Calculated properties

Formula  System  Method  Remark  Q$_{Bader}$(O) [e]
O on N's site in a stack of monoclinic HfO2(010) between TiN(001) electrodes with 7.5 more O per nm²  in the electrode's outer plane at interface 1, at a site bonded to 5 Ti, 9.4×10¹³ per cm²  LAK  one site in one model  -1.33